Simulation summary

When Al6N5As (space group P31m) is calculated with GGA-PBEsol, the formation energy is -1.1 eV/atom. We ran DFT-LDA on K2CdSnS4 (space group I-4) and found that its hole mass (harmonic mean over directions) is 0.683 m_e. When AgCoB (space group P4/nmm) is calculated with GGA-PBEsol (remark: without LO-TO splitting), the highest zone-center phonon frequency is 565 cm-1. We ran r²SCAN on Rb2PbZnF6 (space group Fm-3m) (under 5 GPa pressure) (remark: without LO-TO splitting) and found that its highest zone-center phonon frequency is 544 cm-1.